triclinic Na6B2Se5S (P1, triclinic) was studied in r2SCAN meta-GGA, where its mixing enthalpy with respect to C2/c Na3BS3 and C2/c Na3BSe3 equals 0.573 meV per atom.